First-principles data

1. AgSc6Zr2 (#189): PET-OMat-S (machine-learned potential) (remark: without LO-TO splitting) highest zone-center phonon frequency 206 cm⁻¹
2. AsNiZn (#129): DFT (LDA) (remark: without LO-TO splitting) highest zone-center phonon frequency 266 cm⁻¹
3. F5Fr2OV (#107): PET-MAD-S 1.6 (machine-learned potential) (remark: without LO-TO splitting) highest zone-center phonon frequency 961 cm⁻¹
4. GaRu2W (#123): PET-OMAD-S (machine-learned potential) (remark: without LO-TO splitting) highest zone-center phonon frequency 231 cm⁻¹
5. Pd4RhTi5 (#123): DFT-PBEsol (remark: without LO-TO splitting) highest zone-center phonon frequency 275 cm⁻¹
6. FeIr2Pd (#160): DFT-r2SCAN (remark: doubtful; without LO-TO splitting) highest zone-center phonon frequency 288 cm⁻¹
7. La3P2S (#164): DFT-PBEsol (remark: without LO-TO splitting) highest zone-center phonon frequency 268 cm⁻¹
8. GeHfO4 (#18): MACE-MPA-0 (machine-learned potential) (remark: without LO-TO splitting) highest zone-center phonon frequency 739 cm⁻¹
9. AgAu5Pd6 (#10): EAM (force field) (remark: without LO-TO splitting) highest zone-center phonon frequency 180 cm⁻¹
10. Fe2NiW (#119): DFT-PBEsol (remark: without LO-TO splitting) highest zone-center phonon frequency 278 cm⁻¹
11. RuTi3 (#63): DFT-PBEsol (remark: without LO-TO splitting) highest zone-center phonon frequency 308 cm⁻¹
12. Mo2S2SeTe (#12): MACE-MPA-0+D3(BJ) (machine-learned potential) (remark: without LO-TO splitting) highest zone-center phonon frequency 411 cm⁻¹
13. Si4Sr5 (#12): DFT-PBEsol (remark: without LO-TO splitting) highest zone-center phonon frequency 348 cm⁻¹
14. ordered Zr0.75Ti0.25Se2 (#166): rev-vdW-DF2 (remark: without LO-TO splitting) highest zone-center phonon frequency 261 cm⁻¹
15. Au2PSr (#119): SevenNet-0 (machine-learned potential) (remark: without LO-TO splitting) highest zone-center phonon frequency 284 cm⁻¹
16. AgLa2Sc (#99): PET-OMAD-S (machine-learned potential) (remark: without LO-TO splitting) highest zone-center phonon frequency 159 cm⁻¹
17. ordered In0.5Ga0.5S (#15): PET-OMAD-S (machine-learned potential) (remark: without LO-TO splitting) highest zone-center phonon frequency 373 cm⁻¹
18. Co4InS8 (#216): PET-OMat-S (machine-learned potential) (remark: without LO-TO splitting) highest zone-center phonon frequency 395 cm⁻¹
19. Pd2PtSn2 (#36): PET-OMat-S (machine-learned potential) (remark: without LO-TO splitting) highest zone-center phonon frequency 181 cm⁻¹
20. Al3As2InSb2 (#160): DFT-PBEsol (remark: without LO-TO splitting) highest zone-center phonon frequency 359 cm⁻¹
21. Ba2O8Zr3 (#12): rigid-ion Morse (force field) (remark: without LO-TO splitting) highest zone-center phonon frequency 767 cm⁻¹
22. HfV2B6 (P6/mmm): DFT-PBEsol (remark: without LO-TO splitting) highest zone-center phonon frequency 996 cm⁻¹
23. CoFeMn2 (#160): MEAM (force field) (remark: without LO-TO splitting) highest zone-center phonon frequency 268 cm⁻¹
24. AlInN4Sc2 (#99): PET-OMat-S (machine-learned potential) (remark: without LO-TO splitting) highest zone-center phonon frequency 725 cm⁻¹
25. Al2CuNi2 (#160): DFT-PBEsol (remark: without LO-TO splitting) highest zone-center phonon frequency 366 cm⁻¹
26. Y3Cu4Si2 (C2/m): PET-OMat-S (machine-learned potential) (remark: without LO-TO splitting) highest zone-center phonon frequency 326 cm⁻¹
27. In2MgRh (#63): DFT-PBEsol (remark: without LO-TO splitting) highest zone-center phonon frequency 218 cm⁻¹
28. MgIrAgIn (F-43m): DFT-PBEsol (remark: without LO-TO splitting) highest zone-center phonon frequency 257 cm⁻¹
29. Hf2Ta3VC6 (C2/m): PET-OMat-S (machine-learned potential) (remark: without LO-TO splitting) highest zone-center phonon frequency 714 cm⁻¹
30. Bi2F2OS (#26): SevenNet-0+D3(BJ) (machine-learned potential) (remark: without LO-TO splitting) highest zone-center phonon frequency 466 cm⁻¹
31. BLaS3 (#11): DFT-PBEsol (remark: without LO-TO splitting) highest zone-center phonon frequency 868 cm⁻¹
32. CoNi2Pd (#156): DFT-r2SCAN (remark: without LO-TO splitting) highest zone-center phonon frequency 286 cm⁻¹